Computed values

Compound & Symmetry & experimental value & Method & Result \\
\hline
UNi$_{2}$P$_{2}$ & I4/mmm & - & r2SCAN & density ρ 9.66 g/cm^3; energy above the lowest-energy combination of other phases 60 meV atom⁻¹; cohesive energy per atom 5.20 eV per atom; DOS at the Fermi level 0.48 per eV per atom \\
NaNb$_{3}$N$_{4}$ & P-3m1 & - & r2SCAN & density ρ 6.60 g/cm^3; energy above the lowest-energy combination of other phases 119 meV atom⁻¹; cohesive energy per atom 5.99 eV per atom; DOS at the Fermi level 0.03 per eV per atom \\
Pt$_{6}$Al$_{3}$Ge$_{2}$Si & P2$_{1}$ & - & PBEsol & density ρ 12.63 g/cm^3; energy above the lowest-energy combination of other phases 35 meV atom⁻¹; DOS at the Fermi level 0.25 per eV per atom \\
Pt$_{4}$ZnSn$_{7}$ & P-43m & - & BEEF-vdW & density ρ 10.00 g/cm^3; energy above the lowest-energy combination of other phases 1 meV atom⁻¹; DOS at the Fermi level 0.32 per eV per atom \\
Ba$_{6}$Mo$_{5}$O$_{20}$(AsO$_{4}$) & P-1 & - & r2SCAN+U & density ρ 4.87 g/cm^3; energy above the lowest-energy combination of other phases 33 meV atom⁻¹ \\
Mo$_{2}$CuZn$_{2}$Ga & C2/m & - & r2SCAN & density ρ 9.32 g/cm^3; cohesive energy per atom 3.55 eV per atom; DOS at the Fermi level 0.316 per eV per atom \\
Pt2TiAl & P63/mmc & - & r2SCAN & density ρ 12.15 g/cm^3; energy above the lowest-energy combination of other phases -3 meV atom⁻¹; cohesive energy per atom 5.97 eV per atom; DOS at the Fermi level 0.51 per eV per atom \\
Mg$_{3}$CdTe$_{4}$ & P-43m & - & r2SCAN+rVV10 & density ρ 4.29 g/cm^3; energy above the lowest-energy combination of other phases 2 meV atom⁻¹; cohesive energy per atom 2.98 eV per atom \\
InSn4Te & R-3m & - & r2SCAN & density ρ 5.47 g/cm^3; energy above the lowest-energy combination of other phases 14 meV atom⁻¹; DOS at the Fermi level 0.01 per eV per atom \\
Li$_{2}$CdGeSe$_{4}$ & Pmn2$_{1}$ & Li2CdGeSe4 (orthorhombic): density = 4.357 g/cm³ (X-ray density) & r2SCAN+rVV10 & density ρ 4.39 g/cm^3; energy above the lowest-energy combination of other phases -22 meV atom⁻¹; cohesive energy per atom 3.30 eV per atom \\
Zn$_{6}$As$_{3}$Br$_{2}$Cl & Pbam & - & r2SCAN+rVV10 & density ρ 4.79 g/cm^3; energy above the lowest-energy combination of other phases 11 meV atom⁻¹; cohesive energy per atom 2.51 eV per atom \\
Mg$_{4}$As$_{2}$O & I4/mmm & - & r2SCAN+rVV10 & density ρ 3.82 g/cm^3; energy above the lowest-energy combination of other phases 75 meV atom⁻¹; cohesive energy per atom 3.67 eV per atom \\
Sc2MgHfAs4 & I4/mmm & - & r2SCAN & density ρ 6.00 g/cm^3; energy above the lowest-energy combination of other phases 20 meV atom⁻¹; cohesive energy per atom 4.70 eV per atom; DOS at the Fermi level 0.11 per eV per atom \\
CsNa$_{5}$Lu$_{10}$O$_{18}$ & C2/m & - & r2SCAN & density ρ 7.30 g/cm^3; cohesive energy per atom 6.19 eV per atom \\
CuGeSiO5 & Pnma & - & r2SCAN+U+rVV10 & density ρ 4.24 g/cm^3; energy above the lowest-energy combination of other phases 75 meV atom⁻¹ \\
TiTa$_{2}$C$_{3}$ & I4/mmm & - & r2SCAN & density ρ 11.40 g/cm^3; cohesive energy per atom 8.08 eV per atom; DOS at the Fermi level 0.308 per eV per atom \\